First-principles data

With r2SCAN, we obtain for gamma-CuTi-type TiAg a mean net atomic charge of Ag from Bader analysis of -0.49 e.